Within HSE06 hybrid DFT, orthorhombic ZrNbSb (Fmmm) is found to have a volume of 20.9 Å³/atom.
Within r2SCAN meta-GGA, cubic Zn₅NiSe₈ (F4̄3m) is found to have a volume of 20.8 Å³/atom.
Within DFT (PBEsol), CsK3H4S2Se2 (P1) is found to have a volume of 25.8 Å³/atom.
orthorhombic Fe₄Co₃Mn (Pmmm) was studied in MEAM (force field), where its volume equals 11.7 Å³/atom.